Computed values

RPBE at r2SCAN's lattice run on wurtzite GaN (P63mc), substitutional Cl impurity at the N site (ClN), charge state +2, C_3v symmetry finished: mean distance from Cl to 4 Ga neighbours (for the defect's Cl, 72-site cell, one k-point) = 2.367 Å